According to detailed balance with unit sticking on optB88-vdW//rev-vdW-DF2, Al(C2H5)2(acac) adsorbed on Al/Cu-terminated η2-CuAl(001) (axes b < c < a) (acac: acetylacetonate) (remark: the same calculation in rev-vdW-DF2 missed its lab check on binding energies) has a log10 k_des(200 °C) in s⁻¹ of -5.8, a log10 k_des(300 °C) in s⁻¹ of -1.2 and a log10 k_des(400 °C) in s⁻¹ of 2.0.